DFT results

We ran r2SCAN meta-GGA on hexagonal Cu<sub>3</sub>Hg [P6<sub>3</sub>/mmc, No. 194] and found that its shear modulus is 34.9 GPa and its Young's modulus is 96.2 GPa.
We ran r2SCAN+rVV10 on InTe [P63/mmc] and found that its energy above competing phases is 61 meV/atom and its states at Fermi level is 0.31 per eV per atom.
We ran r2SCAN meta-GGA on an orthorhombic CsSnBi(130) slab [Cmc2<sub>1</sub>, No. 36] and found that its surface energy is 0.33 J/m².
We ran r2SCAN meta-GGA on Ta<sub>2</sub>Ni<sub>3</sub>Si Laves phase and found that its energy of formation is -0.51 eV per atom.
We ran r2SCAN meta-GGA on tetragonal CeZr<sub>2</sub>GeO<sub>8</sub> [I-42m, No. 121] (remark: without LO-TO splitting) and found that its top optical phonon is 741 cm⁻¹.
When a tetragonal CuAl<sub>3</sub>As<sub>2</sub>Te<sub>2</sub>(001) slab [P-4m2, No. 115] is calculated with r2SCAN meta-GGA, the surface energy is 0.37 J/m².
When orthorhombic LiGa<sub>2</sub>PS<sub>2</sub> [Cmc2<sub>1</sub>, No. 36] is calculated with r2SCANh, the static permittivity is 8.1.
We ran r2SCAN meta-GGA on a wurtz-stannite Ag<sub>2</sub>CdGeS<sub>4</sub>(010) slab and found that its surface energy is 0.21 J/m².